| Formula | Space group | Case | Functional | Remark | Result |
|---|---|---|---|---|---|
| SiCl3* on SiCl-precovered Ni-terminated δ-Ni2Si(100) (cell axes ordered b < a < c, 5.7 SiCl per nm²) | - | 1.05 nm² surface supercell | rev-vdW-DF2 | the layer rearranges into a higher form than its reference, and a lower one may exist | d(Cl_ads–Ni_surf), shortest 2.27 Å; d(Si_ads–Ni_surf), shortest 2.29 Å; maximum Cl–Si bond distance in the adsorbate 2.21 Å |
| hexagonal AlCV2 | P6_3/mmc | vacancy-mediated migration of Be, on the Al sublattice, in a pair with one Al vacancy | optB86b-vdW on r2SCAN geometries | the same calculation in r2SCAN missed its lab check; diffusion in real samples may be far faster | activation energy for diffusion including the vacancy formation energy relative to bulk aluminum 3.73 eV |
| otherwise bare InP(110) | - | reaction H* + H* → H2(g) (recombinative desorption) at two bonded surface atoms (In-H and P-H), surface cell area 1.47 nm² | rev-vdW-DF2//r2SCAN+rVV10 | r2SCAN+rVV10 missed its lab check on barriers; a higher saddle may lie on the way | barrier height 1.58 eV; barrier for the back reaction of the adsorbed products 1.48 eV |
| hexagonal AlCTa2 | P6_3/mmc | F in an interstitial position, lowest-energy site, F coordinated by 3 Al and 2 Ta, relative to gas-phase F2 | r2SCAN meta-GGA | not checked against measurements | energy of solution ΔE_sol (ZPE not included) -2.38 eV; ZPE-corrected solution energy -2.37 eV |
| SiO2 on pseudomorphic Si0.5Ge0.5(001) with the in-plane lattice constant of Si | - | Si dangling bond (backed by two Si and one Ge, a centre of the Pb family) with N in place of the Si near the interface, 0.9 Å from interface 1 on the Si0.5Ge0.5 side | HSE06 hybrid DFT | one site in one model | net magnetic moment (spin only) in charge state -2 0.00 μ_B; nearest-neighbour distance of the N atom (N–Si), q = -2 1.630 Å; IAO partial charge on N (charge state -2) -1.13 e |
| α-cristobalite SiO2(101) surface with 4.9 single silanol groups per nm² | - | C atom (in C3H9O3Si; bonded to 3 H and Si; one of 2 alike) of the adsorbed product of the step O-SiMe3* + O3 → O-SiMe2(OOOMe)* (earlier: SiMe3(NMe2) binds at O-H and loses NMe2 as HNMe2), adsorbate coverage of 0.61 per nm² | r2SCAN ΔSCF on r2SCAN+rVV10 geometries | not checked against measurements; the product may have lower forms | C 1s binding energy shift vs. C bound to 3 H and Si in gas-phase DMATMS 0.19 eV |
| clean (110) surface of RuAl | - | C atom (bonded to 3 H and N; one of 8 alike) of intact adsorbed Zr(NMe2)4, adsorbate coverage of 1.00 per nm² | PBEsol ΔSCF on r2SCAN+rVV10 geometries | not checked against measurements | core-level C 1s binding-energy shift (relative to C bonded to 3 H and N in gaseous Zr(NMe2)4, a mean over 8 such atoms, after adding the adsorbate-free surface's work function) -0.65 eV |
| wurtzite AlN | - | Ga–O defect pair (Ga_Al–O_N), charge 0, spin 1/2, about Cs symmetry, nucleus: Al with 4 N at 1.87 to 1.90 Å, 6.27 Å from the atom with the most spin, mean of 2 alike | HSE06 hybrid DFT | this charge is never the stable one; rough, as it's sensitive to the k-mesh; the isotropic part lacks core polarization | aluminum-27 A-tensor principal value closest to zero 7.51 MHz; intermediate-magnitude principal value of the ²⁷Al hyperfine tensor 7.82 MHz; aluminum-27 A-tensor principal value with the largest magnitude 7.95 MHz |